According to hybrid DFT (HSE06), tetragonal ZnLa2BaS5 (space group I4/mcm, no. 140) has a computed least direct gap of 2.33 eV and a computed band gap with spin-orbit coupling of 2.33 eV.

At the DFT (r2SCAN) level, hexagonal NiSr2Ge3 (space group P6/mmm, no. 191) shows a volume of 23.5 Å³/atom.